Q: What does DFT-PBEsol give for Fe substituting for Al in WAlO4 (space group C2/m) (1 in 8)?
A: The net spin moment of the cell is 3 μB and the largest spin moment on one atom is 2.738 μB.